We ran PBEsol on InGaAlN₃ (#156) ((0001)-plane biaxial strain: -1.5%) and found that its strain normal to the (0001) plane is 0.832 %.
When WMoB₄ (#164) ((0001)-plane biaxial strain: +2.4%) is calculated with PBEsol, the strain normal to the (0001) plane is -1.133 %.
We ran PBE on Ga₈N₅P₃ (#156) ((0001)-plane biaxial strain: -1.5%) and found that its strain normal to the (0001) plane is 0.717 %.
We ran PBEsol on AgAl (R-3m) (+1.2% biaxial strain in the (0001) plane) and found that its strain normal to the (0001) plane is -0.782 %.
When MgSnN₂ (#156) ((0001)-plane biaxial strain: -3%) is calculated with PBE, the strain normal to the (0001) plane is 1.867 %.
We ran r2SCAN+D3(BJ) on brucite-type H₂CdO₂ ((0001)-plane biaxial strain: -1%) and found that its strain normal to the (0001) plane is 0.921 %.
We ran PBEsol on EuGeN₂ (#156) ((0001)-plane biaxial strain: -1%) and found that its strain normal to the (0001) plane is 1.033 %.
We ran r²SCAN on CaCuP (#194) ((0001)-plane biaxial strain: -0.5%) and found that its strain normal to the (0001) plane is 0.375 %.
When Ag9InSnBi (P3m1) (-1% biaxial strain in the (0001) plane) is calculated with PBE, the strain normal to the (0001) plane is 1.143 %.
When Ni₆BSi₂ (#189) ((0001)-plane biaxial strain: -1%) is calculated with PBE, the strain normal to the (0001) plane is 1.744 %.
We ran PBEsol on alpha-Ga₂O₃ ((0001)-plane biaxial strain: -0.8%) and found that its strain normal to the (0001) plane is 0.609 %.
When Ge3Si3N8 (R-3m) (+0.5% biaxial strain in the (0001) plane) is calculated with PBE, the strain normal to the (0001) plane is -0.130 %.
We ran PBE on MgZnSiGeO₆ (#146) ((0001)-plane biaxial strain: +1.5%) and found that its strain normal to the (0001) plane is -0.779 %.
We ran PBEsol on Ga5AlN6 (P3m1) (-2.4% biaxial strain in the (0001) plane) and found that its strain normal to the (0001) plane is 1.180 %.
We ran LDA on Pb₃SiS₈ (#166) ((0001)-plane biaxial strain: +0.8%) and found that its strain normal to the (0001) plane is -0.447 %.
When Zn4InGaO7 (P63/mmc) (-2.4% biaxial strain in the (0001) plane) is calculated with PBE, the strain normal to the (0001) plane is 2.021 %.
We ran PBE on AlB2-type LuSi₂ ((0001)-plane biaxial strain: +1.5%) and found that its strain normal to the (0001) plane is -1.108 %.
When wurtzite BP (#186) ((0001)-plane biaxial strain: +1%) is calculated with r²SCAN, the strain normal to the (0001) plane is -0.076 %.
When TiPdGe (#189) ((0001)-plane biaxial strain: -1%) is calculated with PBE, the strain normal to the (0001) plane is 1.306 %.
When Si₂SnGe (#157) ((0001)-plane biaxial strain: -2%) is calculated with PBEsol, the strain normal to the (0001) plane is 0.776 %.
We ran PBEsol on BaMnO3 (P63mc) (+1.5% biaxial strain in the (0001) plane) and found that its strain normal to the (0001) plane is 0.005 %.
When Sb₂Te₃ (#166) ((0001)-plane biaxial strain: -2%) is calculated with PBE+D3(BJ), the strain normal to the (0001) plane is 2.169 %.
When 2H-SnS2 (P-3m1) (-2.4% biaxial strain in the (0001) plane) is calculated with PBE+D3(BJ), the strain normal to the (0001) plane is 2.030 %.
When WMo₃N₄ (#164) ((0001)-plane biaxial strain: +4.5%) is calculated with PBE, the strain normal to the (0001) plane is -2.494 %.
We ran PBEsol on TaNbCN (#187) ((0001)-plane biaxial strain: +2%) and found that its strain normal to the (0001) plane is -0.596 %.
We ran PBE+D3(BJ) on HfZrSnSe₆ (#156) ((0001)-plane biaxial strain: -1%) and found that its strain normal to the (0001) plane is 0.503 %.
When Hf₂Zr₃TiN₆ (#156) ((0001)-plane biaxial strain: -2.4%) is calculated with PBEsol, the strain normal to the (0001) plane is 2.033 %.
When Mn₃Ni₃AsP₂ (#174) ((0001)-plane biaxial strain: -2.4%) is calculated with PBEsol, the strain normal to the (0001) plane is 2.614 %.
We ran rev-vdW-DF2 on WTaSe3Te (P3m1) (-1.2% biaxial strain in the (0001) plane) and found that its strain normal to the (0001) plane is 0.497 %.
We ran PBE on TaNb3Co8 (R3m) (-1% biaxial strain in the (0001) plane) and found that its strain normal to the (0001) plane is 0.707 %.
When TaNbN₂ (#174) ((0001)-plane biaxial strain: -3%) is calculated with PBEsol, the strain normal to the (0001) plane is 1.687 %.
We ran PBEsol on VMoN₂ (#164) ((0001)-plane biaxial strain: -1.5%) and found that its strain normal to the (0001) plane is 0.721 %.